Computed values

With HISS, we obtain for interstitial-type O defect near the boundary of non-crystalline La2O3 on non-crystalline SiO2 (5.3 Å into the amorphous La2O3 from interface 1, bonded to 3 La + 1 O at charge +2, bonded to 4 La at charge -2) (remark: one site in one model; a metastable level in HSE06; includes a wider rearrangement of the stack; the defect moves or rebonds away from this site; the same calculation in HSE06 missed its lab check) a (-1/-2) charge transition level above the VBM of amorphous La2O3 of 1.49 eV.